First-principles data

HSE06//r²SCAN+rVV10 gives bare tetragonal SrTiO3(001), TiO2-ended, after 0.8 O per nm² were each replaced by 2 Cl (1.21 nm² surface cell) a valence band maximum of the slab's upper half relative to vacuum of -7.28 eV and a LUMO energy of the top half of the slab with respect to the vacuum level of -4.15 eV.